Simulation summary

Compound; Space group; System; Method; Remark; Result
amorphous 1:1:4 indium-gallium-zinc oxide; -; "Zn atom (bonded to 4 O; 3.21 Å from the defect) at interstitial H (charge -1; as a hydroxyl; nearest metals Zn at 2.3 Å, Zn at 2.5 Å, Zn at 2.5 Å, Zn at 2.6 Å and Zn at 2.9 Å)"; DFT-r2SCAN; "not checked against measurements; a learned potential made the glass; metals trap two of the electrons, and in HSE06 such forms are almost never as stable as charge +1; includes a lasting rearrangement of the glass; without the cell's charged background, about 0.2 eV higher per unit of positive charge; with the core hole its sign may differ"; "initial-state Zn 1s binding-energy shift (relative to its element's mean in the defect-free film) 0.15 eV; initial-state Zn 1s binding-energy shift (relative to the same atom without the defect) -0.13 eV"
GeH4 on free-standing single-layer h-BN; -; intact molecule, surface coverage 0.74 nm^-2; HSE06-D3//r2SCAN+rVV10; not checked against measurements; adsorption energy (negative if bound) -0.25 eV
SiH2I adsorbed on Si-terminated tetragonal WSi2(112) precovered with 4.0 N(CH3)2 per nm²; -; 1.24 nm² cell; rev-vdW-DF2; "this method missed its lab check on clean surfaces; an adsorbed state may be short-lived"; change in adsorption energy from the clean surface (positive if weaker) 0.53 eV
W; Im-3m; random distribution of Ir on the W sublattice, concentration of 12.0 per 100 host sites; r2SCAN on PBEsol geometries; -; "rough share of the projected density of states at the Fermi level (on W) 81 %; rough share of the projected density of states at the Fermi level (on Ir) 19 %"
amorphous Si2N2O; -; reaction Si-N + H2S → Si-SH + H-N of one molecule with one Si-N bond, at one 1.69 Å bond picked as typical, with the attacked Si bonded to 3 N and 1 O, and the leaving N to 3 Si at angles of 121° and 139° to the bond; PBE0-D3(BJ) on r2SCAN+rVV10 geometries; "barely checked against measurements; a learned potential made the glass; other bonds change too; probably about 0.2 eV too low, to judge by coupled cluster on molecules; the attacked bond doesn't fully break"; "transition-state energy (relative to the free gas and the empty glass) 3.03 eV; activation barrier (from the molecule's lowest state beside the bond) 0.59 eV"
amorphous 2:1:3 indium-gallium-zinc oxide; -; "O atom (bonded to 2 In, 1 Ga and 1 Zn; 3.36 Å from the defect) at an O vacancy (charge 0; the missing O was bonded to 2 In and 1 Zn; nearest metals In at 2.0 Å, Zn at 2.3 Å, In at 2.6 Å, Zn at 2.6 Å and In at 3.0 Å)"; DFT-r2SCAN; "such values missed their lab check; a learned potential made the glass; it may ionize in a larger cell"; "quadrupole coupling C_Q of ¹⁷O -2.71 MHz; field-gradient asymmetry η 0.89"
additional cadmium atom in the amorphous Si3N4 matrix; -; q = 0, average of the lowest-energy sites of the cells; HSE06 on r2SCAN geometries; "not checked against measurements; a learned potential made the glass; the guest binds to a flaw of the glass in some cells"; solution energy (against a free Cd atom) 0.39 eV
ScAl7N8; Cm; Ag-for-Al substitution, ordered alloy, Wyckoff position 2a, coordinated by 4 N at an average distance of 1.91 Å; r2SCAN with HSE06 band edges; -; lowest stable charge -2 e
periclase (MgO); -; Li-for-Mg substitution complexed with a H interstitial, charge -1, spin 1/2, about C3v symmetry, nucleus: O with 6 Mg at 2.07 to 2.14 Å and 1 H at 2.28 Å, 2.28 Å from the atom with the most spin; PBEsol on HSE06 geometries; this charge is never the stable one; "isotropic ¹⁷O hyperfine coupling a -29.8 MHz; axial ¹⁷O hyperfine coupling b (A∥ = a + 2b) -6.04 MHz; quadrupole coupling eQVzz/h of ¹⁷O 0.07 MHz; net spin on the atom (in its Voronoi cell) 0.037 electrons"
HfZrO4; Pc; Cr-for-Hf substitution, polar orthorhombic phase, Hf and Zr in alternate (001) planes, charge 0, spin 1, about C1 symmetry, nucleus: O with 1 Cr at 1.97 Å, 2 Zr at 2.15 to 2.28 Å and 1 Hf at 2.40 Å, 1.97 Å from the atom with the most spin; r2SCAN on HSE06 geometries; -; "quadrupole coupling eQVzz/h of ¹⁷O -3.06 MHz; net spin on the atom (in its Voronoi cell) -0.028 electrons"
Rh(MeCp) adsorbed on Rh(211) precovered with 5.6 O per nm²; -; 1.07 nm² of surface per periodic cell; r2SCAN+rVV10//rev-vdW-DF2; "the same calculation in rev-vdW-DF2 missed its lab check on clean surfaces; the search may have missed a lower arrangement of the layer; the slab's lower magnetic state isn't used"; formation energy (against Rh(s), CH4(g) and H2(g)) 5.26 eV
amorphous ternary oxide containing indium and gallium in a mole ratio of 1 to 1; -; "Ga atom (with a share of the trapped electrons; neighbours O at 1.85, 1.87 and 1.94 Å; nearest metal Ga at 2.45 Å; 1.4 Å from the defect) at an O vacancy (charge 0; the missing O was bonded to 3 Ga; nearest metals Ga at 1.4 Å, Ga at 1.9 Å, Ga at 2.3 Å, In at 3.4 Å and Ga at 3.7 Å)"; LAK ΔSCF on r2SCAN geometries; "not checked against measurements; a learned potential made the glass"; core-level Ga 2p binding-energy shift (relative to its element's mean in the defect-free film) -0.83 eV